{"formula": "substitutional S on the Ni site at the coincidence-site interface of Si-terminated NiSi2(111) and Ta-terminated WC-structured TaN(0001)", "case": "solute at the most open of the Ni sites, 0.88 nm² of interface per solute, matching 7:12 surface unit cells, rotated 10.9°, TaN at -1% and -1% strain", "xc": "r²SCAN", "remark": "not checked against measurements; an idealized interface, with no sites tried inside the TaN; the solute relaxes over 1 Å off that site", "segregation energy relative to a substitutional site in bulk NiSi2 (negative = favorable segregation) [eV]": -2.43}
{"formula": "Ru substituting for Ni at the coincidence interface of Si-terminated NiSi2(111) with O-terminated α-quartz SiO2(0001)", "case": "A = 0.88 nm² per solute, coincidence lattice of 7:4 surface meshes, azimuthal rotation 19.1°, SiO2 strained by 2.4% and 2.4%", "xc": "GGA-PBEsol", "remark": "not checked against measurements; an idealized interface, with no sites tried inside the SiO2; the partner has distorted", "solute segregation energy to the energetically preferred site from a substitutional site in bulk NiSi2 (negative if bound) [eV]": -0.01}
{"formula": "substitutional Co on the Ni sublattice at the Σ5 (210)/[001] STGB in fluorite NiSi2", "case": "solute swapped for a Ni atom 1.9 Å from the plane of the boundary, one per 1.30 nm² of boundary area", "xc": "r²SCAN", "remark": "not checked against measurements", "segregation energy relative to a substitutional site in bulk NiSi2 (negative = favorable segregation) [eV]": 0.13}
{"formula": "As substituting for Si at the coincidence interface of Si-terminated NiSi2(111) with Ti-terminated TiN(111)", "case": "substituting for Si 1.0 Å from the interface plane, one solute atom per 0.88 nm², matched at 7:12 surface cells, rotated by 10.9°, TiN strained by -2.8% and -2.8%", "xc": "r²SCAN", "remark": "not checked against measurements; an idealized interface, with no sites tried inside the TiN", "segregation energy relative to a substitutional site in bulk NiSi2 (negative = favorable segregation) [eV]": -0.26}